BaCa2Zn2CdSn in #160 was studied in PET-OMAD-S (machine-learned potential), where its formation energy per atom equals -0.33 eV per atom.
Fe3GeTe2 in #194 was studied in HSE (remark: doubtful: it includes the strain energy of another functional's geometry), where its formation energy per atom equals -0.06 eV per atom.
Y2ZnPtO6 (yttrium zinc platinum oxide) in #12 was studied in MACE-MPA-0 (machine-learned potential), where its formation energy per atom equals -2.30 eV per atom.
Within mBEEF, Ba4PtOI2 in #10 (remark: doubtful: it includes the strain energy of another functional's geometry) is found to have a formation energy per atom of -1.71 eV per atom.